Crystal & Space group & System & Method & Remark & Result \\
\hline
Cd3In3P3Se2S & Cm & at 1 GPa & HSE06 hybrid DFT & - & lowest optical phonon at the zone centre (negative if imaginary) 45.93 cm⁻¹ \\
Hf2W3Pt & R-3m & - & r2SCAN meta-GGA & - & energy of formation -0.28 eV per atom \\
ordered In$_{0.75}$Al$_{0.25}$Sb$_{0.5}$As$_{0.5}$ & C2 & P = 2 GPa & r2SCAN meta-GGA & without LO-TO splitting & top optical phonon 350 cm⁻¹ \\
Sc$_{2}$NiAl & P4/mmm & - & MS0 & - & energy of formation -0.47 eV per atom \\